Computed values

Fe₃Ce₂LaGe₉ (Fmm2), biaxially strained by +1.5% in the (001) plane
functional: r2SCAN
longest distance from Ge to its first shell of neighbours: 2.354 Å
strain normal to the (001) plane: -1.190 %

FeCaCl₅ (C2/c)
functional: HISS
remark: not the ground state
largest spin moment on one atom: 4.247 μB

ReCl₆ (P-31m), biaxially strained by +1% in the (0001) plane
functional: TASK
density of states within about 0.2 eV of the Fermi level: 0.512 states/eV per atom
spin polarisation near the Fermi level: 100 %
largest spin moment on one atom: 1.128 μB

ReSnTe₄ (C2/m)
functional: r2SCAN+rVV10
formation energy: 0.00 eV per atom